Simulation summary

Crystal & Case & Method & Remark & 0 K thermochemical limit for the reaction [eV] \\
\hline
the gas-phase dissociative electron attachment e⁻ + GeClI → GeI + Cl⁻ & - & CCSD(T)//ωB97X-D3(BJ) & not checked against measurements & 0.36 \\
the gas-phase ion-pair formation e⁻ + MoCl2(NCMe)2 → MoCl(NCMe)2⁺ + Cl⁻ + e⁻ & NCMe: acetonitrile & ωB97M-V//ωB97X-D3(BJ) & not checked against measurements & 6.07 \\